Computed values

Hf2Ta3C5 (C2/m), V_Ta^{0} (site 2 of 2), 30-atom cell, from the pure elements / PET-OMAD-S (machine-learned potential) / formation enthalpy: 4.99 eV
Co2GeSi (P21), V_Co^{0} (next to 6 Co, 3 Ge and 4 Si), 32-atom cell, from the pure elements / r²SCAN (remark: doubtful: it includes the strain energy of another functional's geometry) / formation enthalpy: 0.85 eV
Ga5AlN6 (Cm), Al_Ga^{0} (site 1 of 5), 24-atom cell, from the pure elements / GGA-PBE / formation enthalpy: -1.87 eV
CoNiSi4 (R-3m), Ni_Si^{0} (10-fold site), 24-atom cell, from the pure elements / PET-OMat-S (machine-learned potential) / formation enthalpy: 0.68 eV